{"formula": "a-SiO2 with an OH site density of 4.1 sites/nm²", "case": "butylsilane adsorbed, surface cell area 1.45 nm²", "xc": "r²SCAN+rVV10", "remark": "not checked against measurements; one patch of a glass that a learned potential made; the slab has a lower form", "molecular adsorption energy (negative if bound) [eV]": -0.71}